{"compound": "the gas-phase dissociative ionization e⁻ + NiClBr → NiCl⁺ + Br + 2 e⁻", "method": "r²SCAN-D4//ωB97X-D3(BJ)", "remark": "not checked against measurements", "0 K thermochemical threshold energy [eV]": 12.58}